Computed values

| Compound | Case | Functional | Remark | Average out-of-plane polar cation–anion displacement in the bulk [angstrom] |
|---|---|---|---|---|
| shorted parallel-plate capacitor made of (0001)-oriented WZ Al0.67Sc0.33N and (111)-oriented, titanium-terminated TiN electrodes | 16-cation-layer film, minority cations ordered in zigzag chains, NaCl-type TiN electrodes strained to the film's lattice, monodomain, sharp interfaces | r²SCAN+rVV10 | not checked against measurements | 0.50 |
| wurtzite-phase AlN(0001) layer between two gold (111) contacts held at the same potential | ferroelectric: 8 cation layers, single domain, electrodes: FCC Au strained to the ferroelectric, interfaces: abrupt | r²SCAN+rVV10 | not checked against measurements | 0.59 |
| w-AlN(0001) parallel-plate capacitor (VN(001) plates, shorted, V = 0) | single-domain film of 8 cation layers, sharp interfaces, rocksalt VN electrodes strained to the film lattice | r²SCAN+rVV10 | not checked against measurements | 0.59 |
| a shorted capacitor of wurtzite AlN (0001) between VO2-ended SrVO3(001) electrodes | 8 cation planes thick, cubic perovskite SrVO3 strained to fit the film, abrupt single-domain model | r²SCAN+rVV10 | not checked against measurements | 0.59 |
| a shorted capacitor of tetragonal (P4mm) KNbO3 (001) between Ir-ended IrAl(001) electrodes | 17 cation planes thick, ending in NbO2, CsCl-type IrAl strained to fit the film, abrupt single-domain model | r²SCAN+rVV10 | not checked against measurements | 0.14 |
| t-BaTiO3(001) (space group P4mm) between Ru-terminated RuAl(001) electrodes in short circuit | tFE = 17 cation layers, TiO2-terminated, RuAl (CsCl type) strained to the FE lattice, sharp interfaces, single domain | r²SCAN+rVV10 | not checked against measurements | 0.14 |
| zero-bias MIM junction of FE ZrO2(111) (Pca2_1) with Ti(0001) on both sides | 6 cation planes thick, hcp Ti strained to fit the film, single domain, polarization counted from cubic fluorite | r²SCAN+rVV10 | not checked against measurements | 0.17 |
| a shorted capacitor of tetragonal (P4mm) PbZr0.5Ti0.5O3 (001) between Cu(001) electrodes | 17 cation planes thick, ending in PbO, ordered alloy, fcc Cu strained to fit the film, single domain | r²SCAN+rVV10 | not checked against measurements | 0.42 |
| shorted parallel-plate capacitor made of (0001)-oriented WZ Al0.75Y0.25N and (111)-oriented, nitrogen-terminated TaN electrodes | 8-cation-layer film, minority cations ordered in zigzag chains, NaCl-type TaN electrodes strained to the film's lattice, monodomain, sharp interfaces | r²SCAN+rVV10 | not checked against measurements | 0.57 |
| a shorted capacitor of polar (Pca21) Hf0.5Zr0.5O2 (111) between Ir(111) electrodes | 4 cation planes thick, ordered alloy, fcc Ir strained to fit the film, abrupt single-domain model, polarization counted from cubic fluorite | r²SCAN+rVV10 | not checked against measurements | 0.17 |
| zero-bias MIM junction of FE ZrO2(111) (Pca2_1) with Ru(0001) on both sides | film thickness: 4 cation planes, electrodes: hcp Ru strained to the film, interfaces: abrupt, single domain, P reference: cubic fluorite | r²SCAN+rVV10 | not checked against measurements | 0.17 |
| ferroelectric o-phase (Pca21) HfO2 (001) layer between two grounded Ti-terminated TiN (111) contacts | tFE = 4 cation layers, B1-TiN strained to the FE lattice, abrupt monodomain model, P vs. cubic fluorite | r²SCAN+rVV10 | not checked against measurements | 0.29 |